N on O's site near the interface of amorphous HfO2 on amorphous In3GaZn2O8 (0.5 Å into the amorphous HfO2 from interface 1, at a site bonded to 2 Hf + 1 In + 1 Zn) was studied in DFT-HSE06 (remark: one site in one model; a metastable level; includes a wider rearrangement of the stack; not converged with the cell's size; this method missed its lab check; includes rebonding), where its vertical transition level relative to the a-In₃GaZn₂O₈ valence band maximum, q = +2 → +1 equals 2.72 eV, its lattice relaxation energy following the vertical +2 → +1 transition equals 1.39 eV, its vertical transition level relative to the a-In₃GaZn₂O₈ valence band maximum, q = +1 → +2 equals -0.10 eV, its lattice relaxation energy following the vertical +1 → +2 transition equals 1.43 eV and its ΔQ (+2/+1) equals 11.8 amu^½ Å.